First-principles data

* antifluorite Mg2Ge (space group Fm-3m): r²SCAN average volume per atom 21.4 A^3/atom